* AlNaSe$_{2}$ (No. 12), (001) surface, 16.9 Å film: optB88-vdW ionization potential 6.39 eV
* LaAu3As2 (P-1): PET-OMAD-S (machine-learned potential) volume 20.9 Å³ per atom
* Zr2O (P312), neutral O vacancy (site 3 of 5), 36-atom cell, Zr-rich: vdW-DF3-opt1 (remark: doubtful: it includes the strain energy of another functional's geometry) defect formation energy -0.65 eV
* Ag$_{3}$GePd$_{12}$ (No. 123), neutral $\mathrm{Vac_{Pd}}$ center (site 1 of 5), 32-atom cell, from the pure elements: r²SCAN defect formation energy 1.17 eV
* L12-ordered Fe$_{3}$Pt, $\mathrm{Mn_{Fe}}$ center, 1 in 24: HSE06 net spin moment of the cell 79.03 μB
* Bi$_{2}$Cl$_{2}$SSe (No. 26): r²SCAN+D4 (remark: doubtful: the cell and its end members may not have kept one structure) energy of mixing from BiSCl and BiSeCl in the Pnma structure 5.377 meV/atom
* Cu$_{5}$Sc$_{6}$Zn (No. 65), (010) surface, 20.5 Å film: SG4 density of states within about 0.2 eV of the Fermi level 0.765 states/eV per atom
* GaNi$_{2}$V (No. 139), (100) surface, 5.9 Å film: HSE06 work function 4.55 eV
* ordered Al$_{1.5}$Ga$_{0.5}$Te$_{5}$ (No. 1): TASK (remark: doubtful) hole mass (harmonic mean over directions) 0.402 m_e
* Ba$_{3}$O$_{9}$ScZr$_{2}$ (No. 164), neutral $\mathrm{Vac_{O}}$ center (next to 2 Zr), 30-atom cell, from the pure elements: HSE06 (remark: doubtful: it includes the strain energy of another functional's geometry) defect formation energy -1.13 eV
* AlLa (No. 63): HSE12s density of states within about 0.4 eV of the Fermi level 0.528 states/eV per atom
* ScPbIO6 (P312): PBEsol (remark: without LO-TO splitting) top optical phonon 658 cm⁻¹
* Mo2Pt4Ni3 (C2/m): r²SCAN volume 13.7 Å³ per atom
* I$_{10}$La$_{6}$Os (No. 2), neutral $\mathrm{Os_{i}}$ center, 34-atom cell, from the pure elements: r²SCAN+D3(BJ)-ATM (remark: doubtful: it includes the strain energy of another functional's geometry) defect formation energy 2.44 eV
* CuNi$_{3}$ (No. 123), (110) surface, 5.2 Å film: vdW-DF-cx work function 4.80 eV
* Al$_{5}$Fe$_{6}$Mn, (010)-oriented film, about 12 Å thick ({110} on the underlying cubic axes), with Mg for the outermost Al: r²SCAN (remark: doubtful) calculated band gap 0.00 eV